Q: What does r2SCAN give for the neutral C vacancy in 2H-SiC (space group P63mc)?
A: The change in net magnetic moment per vacancy is 2 μB.

Q: What does r²SCAN+rVV10 give for the neutral Cd vacancy in CdInAsTe (space group Pmn21)?
A: The change in net magnetic moment per vacancy is 0.00 μB.

Task: estimate the r2SCAN result for the neutral Zn vacancy in K2ZnH4 (potassium zinc hydride) (space group Pnma).
Answer: change in net magnetic moment per vacancy 0.00 μB

Q: What does r²SCAN+rVV10 give for the neutral Cd vacancy in Cd3I5 (cadmium iodide) (space group C2/m)?
A: The change in net magnetic moment per vacancy is 0.00 μB.